DFT results

Mg9In2Sn (space group P4/mmm) was studied in r2SCAN, where its In 5s electron count per atom (filled states) equals 1.7, its centre of gravity of the occupied In 5s states with respect to the Fermi energy equals -5.63 eV, its In 5p electron count per atom (filled states) equals 3.6, its centre of gravity of the occupied In 5p states with respect to the Fermi energy equals -2.49 eV, its Sn 5s electron count per atom (filled states) equals 1.8 and its centre of gravity of the occupied Sn 5s states with respect to the Fermi energy equals -7.46 eV. Within r2SCAN+rVV10, C12H8BrCuN2 (space group P-1) is found to have a N 2p electron count per atom (filled states) of 3.2, an occupied N 2p band center relative to the valence band maximum of -6.06 eV, a H 1s electron count per atom (filled states) of 0.6, an occupied H 1s band center relative to the valence band maximum of -7.37 eV, a Cu 3d electron count per atom (filled states) of 9.7 and an occupied Cu 3d band center relative to the valence band maximum of -1.02 eV.